Crystal & Symmetry & System & Functional & Remark & Result \\
\hline
ThHfPt2 & P21/m & no spin & r2SCAN meta-GGA & - & density 15.44 g/cm³; cohesive energy 7.16 eV/atom; states at Fermi level 0.55 per eV per atom \\
rhombohedral CoMnFe2O6 & R3 & - & r²SCAN+U & - & density 5.40 g/cm³; energy above competing phases 27 meV/atom \\
tetragonal EuZn2Al2 & I4/mmm & - & r2SCAN meta-GGA & - & bulk modulus 69 GPa \\
orthorhombic K2PdTe2 & Immm & - & r²SCAN+rVV10 & - & density 4.58 g/cm³; energy above competing phases -32 meV/atom; cohesive energy 3.19 eV/atom \\
Lu2AgH2 & I4/mmm & - & r²SCAN+D3 & - & density 10.36 g/cm³; energy above competing phases 3 meV/atom; states at Fermi level 0.40 per eV per atom \\
RbCuZnTe2 & I-4m2 & - & HSEsol & - & formation energy -0.7 eV per atom \\
rhombohedral LaCo3 & R-3m & - & r2SCAN meta-GGA & - & energy above competing phases -16 meV/atom; states at Fermi level 0.81 per eV per atom \\
orthorhombic Fe3O5(OH) & Cmc2_1 & - & r²SCAN+U & - & density 3.93 g/cm³; energy above competing phases 204 meV/atom; states at Fermi level 0.14 per eV per atom \\
Cs4BaU3O12 & R-3m & - & r2SCAN meta-GGA & - & density 7.00 g/cm³; energy above competing phases 66 meV/atom; cohesive energy 5.72 eV/atom \\
CsCl-type YRh & - & - & r2SCAN meta-GGA & - & bulk modulus 117 GPa \\
trigonal Nd2TeS2(01-13) slab & P-3m1 & - & r2SCAN meta-GGA & - & surface energy 0.6 J/m² \\
monoclinic Li6Mn3Sn5O16 & Pc & gap: HSE06, wavelength: 589, thickness: 500 & r²SCAN+U with independent particles and HSE06's gap, where absorption reaches 1 per μm & 1.15 eV above the gap & photon energy at which absorption reaches 1 per μm 2.99 eV \\
orthorhombic Tl2CrBr4 & Cmce & - & r²SCAN+U & - & volume 33 Å³ per atom \\
WMoCl6 & C2 & transition: Curie & r²SCAN linear response, Monte Carlo & - & Curie temperature by linear response 183 K \\
BaBe2N2 & Pmc21 & - & HSE06 hybrid DFT & - & calculated least direct gap 1.50 eV \\
BaBiO2I & Cmcm & - & G0W0 with the Bethe-Salpeter equation (from r²SCAN) & - & energy of the lowest direct exciton by G0W0 and the Bethe-Salpeter equation 4.05 eV; calculated binding energy of the exciton that the optical gap counts 0.70 eV \\